* α-cristobalite SiO2(101) with 4.9 single silanols per nm², surface O atom (bonded to 2 Si, and to Mg of the adsorbate; 1.7 Å below the adsorbate-free surface's top heavy atom) beside the adsorbed product of the step O-Mg(C5H5)* + O3 → O-Mg(C5H5O3)* (earlier: MgCp2 binds at O-H and loses Cp as CpH), coverage 0.61 per nm²: r²SCAN+rVV10 (remark: the product may have lower forms) distance from O to its nearest bonded Si neighbour 1.65 angstrom, longest O-Si bond distance 1.66 angstrom, substrate–adsorbate bond distance d(O–Mg) 2.30 angstrom